{"formula": "LiYP2Se6", "sg": "P-31c, no. 163", "xc": "HSEsol", "theoretical min. direct gap [eV]": 2.62, "D_calc [g cm⁻³]": 4.10}
{"formula": "RbCaAs", "sg": "P4/nmm, no. 129", "xc": "r2SCANh", "theoretical min. direct gap [eV]": 2.48, "D_calc [g cm⁻³]": 3.17, "E_hull (compound itself excluded from the hull) [meV atom⁻¹]": -102}